Simulation summary

## C on Si's site near the interface of SiO2 on Si(001) (model 3), distance to interface 2 = 1.4 Å, in a-SiO2, O coordination number 4
hybrid DFT (HSE06) results
remark: one site in one model; shallow levels aren't counted
stable charge q for EV ≤ EF ≤ EC of Si: 0.00 e

## interstitial Si near the interface of Si4O5N2 on Si(001), 4.4 Å into the amorphous Si4O5N2 from interface 1, bonded to 1 N + 1 O at charge +2, bonded to 1 H + 1 N + 1 O + 1 Si at charge 0
hybrid DFT (HSE06) results
remark: one site in one model; shallow levels aren't counted; the defect moves or rebonds away from this site
stable charge q for EV ≤ EF ≤ EC of Si: 0.00 e